{"formula": "SrPd2In intermetallic", "sg": "#194", "case": "neutral Ar interstitial, supercell size: 32 atoms, reference: pure elements", "xc": "r²SCAN", "defect formation energy [eV]": 2.35}
{"formula": "SrIr2In2 intermetallic", "sg": "#129", "case": "neutral In on the Ir site (4-fold site), supercell size: 30 atoms, reference: pure elements", "xc": "SevenNet-0 (machine-learned potential)", "defect formation energy [eV]": -0.68}
{"formula": "Mg4RhPd2Au intermetallic", "sg": "#166", "case": "neutral Mg on the Rh site, supercell size: 32 atoms, reference: pure elements", "xc": "HSE", "remark": "doubtful: it includes the strain energy of another functional's geometry", "defect formation energy [eV]": 1.46}
{"formula": "Ti3Bi intermetallic", "sg": "#5", "case": "neutral Ti vacancy (11-fold site), Ti-rich case, periodic cell with 32 atoms", "xc": "PET-OMAD-S (machine-learned potential)", "defect formation energy [eV]": 1.81}